rev-vdW-DF2 gives the reaction Ti(HN(CH3)2)(N(CH3)2)2(NH2)(Cp)* → Ti(N(CH3)2)2(NH2)(Cp)* + HN(CH3)2* on N/Ti-terminated TiN(100) a Ti–N distance in the transition state, breaking bond of 2.92 Å, a ν‡ (magnitude of the imaginary frequency, fixed slab) of 52 cm-1, a net Bader charge of the adsorbate at the transition state of -0.68 e and a zero-point energy contribution to the forward activation barrier of -0.03 eV.